Simulation summary

crystal & system & method & remark & net spin on all the C atoms [electrons] & net spin on all the Ga atoms [electrons] & net spin on all the H atoms [electrons] & net spin on all the Si atoms [electrons] \\
\hline
4H-SiC & pair made of a gallium-on-silicon substitution and hydrogen in an interstitial position ($\mathrm{Ga_{Si}}$–$\mathrm{H_{i}}$), 4H, k site of the Si sublattice, charge state -1 with S = 1/2, near-Cs symmetry & PBEsol on HSE06 geometries & this charge is never the stable one & 0.37 & 0.01 & 0.42 & 0.20 \\